Calculated properties

monoclinic LaLuTa₂O₈ (C2) by DFT (PBEsol) -> calculated energy band gap 3.89 eV
SnPbSi2Ge4 (I-4), +2% biaxial strain in the (001) plane by DFT-LDA -> E_strain 6.911 meV per atom, ⟨σ_∥⟩ (tension positive) 2.200 GPa